{"compound": "KNa₂Ag₃P₂", "space_group": "No. 166", "system": "neutral K vacancy (V_K), 32-atom host supercell", "method": "DFT-LDA", "calculated widest gap near the Fermi level [eV]": 0.454, "calculated gap between filled and empty levels [eV]": 0.000}
{"compound": "SrZnOTe", "space_group": "P63mc", "system": "(11-20) surface, 10.4 Å film", "method": "N12", "electron affinity [eV]": 2.11}
{"compound": "MnGa₃", "space_group": "No. 136", "system": "(100) facet, t_film = 6.2 Å", "method": "DFT (PBEsol)", "remark": "doubtful", "magnetic moment [μB per atom]": 0.26}
{"compound": "ordered Mg₀.₅Cd₀.₅Se₀.₇₅Te₀.₂₅", "space_group": "No. 160", "system": "(112̄0) facet, t_film = 10.8 Å", "method": "HSE06 hybrid DFT", "calculated smallest direct gap [eV]": 2.301}
{"compound": "TaMoC2", "space_group": "P-3m1", "system": "neutral Mo vacancy, 36-atom cell", "method": "r2SCAN meta-GGA", "mean outward shift of the defect site's first shell of neighbours [Å]": 0.134, "largest shift of a host atom [Å]": 0.158}
{"compound": "CrNi₄", "space_group": "No. 87", "system": "(100) facet, t_film = 8.3 Å", "method": "r2SCAN meta-GGA", "remark": "doubtful", "work function [eV]": 4.75}
{"compound": "LiNbO3-type ZnGeO3", "space_group": "R3c", "method": "HSE06@PBE", "calculated band gap [eV]": 3.58}
{"compound": "BaSrPdAl", "space_group": "No. 160", "system": "(112̄0) facet, t_film = 8.8 Å", "method": "PET-OMat-S (machine-learned potential)", "surface energy [J/m²]": 0.42}
{"compound": "MgYPd4Sn2", "space_group": "R-3m", "system": "(11-20) surface, 11.5 Å film", "method": "HSE06 hybrid DFT", "work function [eV]": 3.81}
{"compound": "Hf2Ru", "space_group": "P4/mmm", "system": "(110) surface, 6.8 Å film", "method": "DFT-LDA", "work function [eV]": 3.98}
{"compound": "IrRuCo2Ni4Al8", "space_group": "Fmm2", "method": "r2SCAN meta-GGA", "remark": "doubtful", "largest spin moment on one atom [μB]": 0.924}
{"compound": "YHOS", "space_group": "No. 11", "system": "(010) facet, t_film = 9.7 Å", "method": "r2SCAN meta-GGA", "surface energy [J/m²]": 0.81}
{"compound": "Cu₅Pt₃Ni₆", "space_group": "No. 8", "method": "r2SCAN meta-GGA", "remark": "doubtful", "volume [Å³ per atom]": 12.0}
{"compound": "RbGeF2Cl", "space_group": "P21/m", "system": "(010) surface, 9.0 Å film", "method": "HSE06 hybrid DFT", "calculated smallest direct gap [eV]": 4.747}
{"compound": "Ca₂Pd₃AuGa₄", "space_group": "No. 115", "method": "r2SCAN+SOC", "density of states within about 0.4 eV of the Fermi level [states/eV per atom]": 0.493}
{"compound": "Zr5Ru4Ni", "space_group": "P4/mmm", "system": "(110) surface, 9.1 Å film", "method": "HSE06 hybrid DFT", "density of states within about 0.2 eV of the Fermi level [states/eV per atom]": 0.571}
{"compound": "ordered Ba₀.₇₅Sr₀.₂₅CdSbBr", "space_group": "No. 6", "method": "DFT (PBEsol)", "energy of mixing from SrCdSbBr and BaCdSbBr in the R-3m structure [meV/atom]": -0.500}
{"compound": "Fe-langasite Sr₃Fe₃Si₂NbO₁₄", "system": "substitutional In on the Si site (In_Si), on 1 of 6 sublattice sites", "method": "r2SCAN meta-GGA", "remark": "not the ground state", "net spin moment of the cell [μB]": 44, "largest spin moment on one atom [μB]": 3.845}
{"compound": "Zr4Ag", "space_group": "I4/m", "system": "(110) surface, 10.0 Å film", "method": "DFT (PBEsol)", "work function [eV]": 3.43}
{"compound": "double perovskite Sr₂IrCuO₆", "system": "(100) facet, t_film = 8.0 Å", "method": "r2SCAN meta-GGA", "remark": "not the ground state", "density of states within about 0.2 eV of the Fermi level [states/eV per atom]": 0.235, "spin polarisation near the Fermi level [%]": -6.92, "largest spin moment on one atom [μB]": 1.228}
{"compound": "ZrTi₂WN₂", "space_group": "No. 38", "system": "(010) facet, t_film = 13.8 Å", "method": "r2SCAN meta-GGA", "density of states within about 0.2 eV of the Fermi level [states/eV per atom]": 0.672}
{"compound": "Pd2P", "space_group": "Fm-3m", "system": "(111) surface, 16.3 Å film", "method": "AM05", "work function [eV]": 4.26}
{"compound": "MgYAl", "space_group": "No. 157", "system": "substitutional Ga on the Al site (Ga_Al) (next to 3 Mg and 6 Y), on 1 of 9 sublattice sites", "method": "HSE06 hybrid DFT", "density of states within about 0.4 eV of the Fermi level [states/eV per atom]": 0.235}
{"compound": "CoCl₃", "system": "2D sheet", "method": "HISS", "calculated widest gap near the Fermi level [eV]": 4.157, "calculated gap between filled and empty levels [eV]": 4.157}
{"compound": "TiIrP", "space_group": "P31m", "system": "C substituting for P (9-fold site), 1 in 9", "method": "SCAN+rVV10", "substitution energy [eV]": 2.72}
{"compound": "Rb₂KTaNb₂O₉", "space_group": "No. 156", "method": "HSE06 hybrid DFT", "hole mass (harmonic mean over directions) [m_e]": 1.639, "elastic constant C11 [GPa]": 218.4, "elastic constant C12 [GPa]": 73.82, "elastic constant C13 [GPa]": 37.93, "elastic constant C33 [GPa]": 219.3, "elastic constant C44 [GPa]": 21.31}
{"compound": "YRh₅SnP₂", "space_group": "No. 123", "system": "neutral Rh on the Sn site (Rh_Sn), 36-atom supercell, referenced to the pure elements", "method": "HSE06 hybrid DFT", "remark": "doubtful: it includes the strain energy of another functional's geometry", "formation energy [eV]": 3.92}
{"compound": "Sr₂Au₃Ga₄Bi", "space_group": "No. 21", "system": "substitutional Cd on the Au site (Cd_Au) (5-fold site), on 1 of 9 sublattice sites", "method": "PET-MAD-S 1.6 (machine-learned potential)", "substitution energy [eV]": 0.96}
{"compound": "Ti₆ZnBi", "space_group": "No. 200", "system": "neutral Bi on the Zn site (Bi_Zn), 32-atom host supercell", "method": "r2SCAN meta-GGA", "mean outward shift of the defect site's first shell of neighbours [Å]": 0.099, "largest shift of a host atom [Å]": 0.099}
{"compound": "Pt4CuSn", "space_group": "C2/m", "system": "(100) surface, 8.8 Å film", "method": "MACE-MPA-0 (machine-learned potential)", "surface energy [J/m²]": 1.23}
{"compound": "Mg₂Rh₂Al", "space_group": "No. 127", "system": "substitutional Cd on the Mg site (Cd_Mg), on 1 of 12 sublattice sites", "method": "HSE03", "density of states within about 0.4 eV of the Fermi level [states/eV per atom]": 0.219}
{"compound": "Ti₂HgCl₄", "space_group": "No. 12", "system": "substitutional Br on the Cl site (Br_Cl) (site 2 of 2), dopant: Br, 12.5%", "method": "r2SCAN+D3(BJ)", "remark": "doubtful: the cells may differ in a second way, such as a distortion that only some of them made, so their differences needn't come from the stated change", "lattice constant b [Å]": 3.236}